First-principles data

r²SCAN+rVV10 gives K$_3$Te$_2$S (P$\bar{6}$2m) a formation enthalpy of -1.0 eV atom⁻¹.

r2SCAN meta-GGA gives Mg$_3$PtAg$_2$ (P4/mmm) a formation enthalpy of -0.4 eV atom⁻¹.

r²SCAN+rVV10 gives CsCdBr2F (P4/mmm) a formation enthalpy of -1.9 eV atom⁻¹.

r²SCAN+U+rVV10 predicts that K$_3$V$_2$Cl$_7$ (I4/mmm) has a formation enthalpy of -1.9 eV atom⁻¹.

r2SCAN meta-GGA predicts that Ba$_2$PdPt$_3$Ge$_4$ (P$\bar{4}$m2) has a formation enthalpy of -0.8 eV atom⁻¹.

r2SCAN meta-GGA gives Y2RhPt3Si4 (P-4m2) a formation enthalpy of -1.2 eV atom⁻¹.

r²SCAN+U predicts that RaMn$_2$Cm$_2$O$_7$ (I4/mmm) has a formation enthalpy of -2.9 eV atom⁻¹.

r2SCAN meta-GGA gives SrBiNpO$_6$ (P$\bar{3}$1c) a formation enthalpy of -2.4 eV atom⁻¹.

r²SCAN+rVV10 gives C14H8O2 (P21/c) a formation enthalpy of -0.1 eV atom⁻¹.

r²SCAN+rVV10 gives ordered Ta$_5$Te$_{0.5}$Se$_{1.5}$ (P4mm) a formation enthalpy of -0.4 eV atom⁻¹.

r2SCAN meta-GGA predicts that CsNdMo$_2$O$_8$ (P$\bar{3}$m1) has a formation enthalpy of -2.6 eV atom⁻¹.

r2SCAN meta-GGA predicts that Mg$_{14}$CrAl (P$\bar{6}$m2) has a formation enthalpy of 0.0 eV atom⁻¹.